| formula | space group | theory | calculated minimum vertical band gap [eV] |
|---|---|---|---|
| LuGaO3 | R3c, #161 | HSE06@PBE | 5.740 |